Crystal & Symmetry & Case & Method & Substitution energy E$_{sub}$ [eV] \\
\hline
tantalum tin selenide (TaSnSe$_4$) & P$\bar{3}$m1, No. 164 & $\mathrm{Bi_{Ta}}$ defect, 1/4 substitution & r²SCAN+rVV10 & 1.47 \\